Calculated properties

crystal	symmetry	functional	maximum PM-phase persistent d-shell moment [Bohr magnetons]	highest instantaneous on-site magnetic moment of the d electrons [Bohr magnetons]	mass enhancement factor
RuSnPb7	P-6	PBEsol+DMFT	0.297	1.527	1.141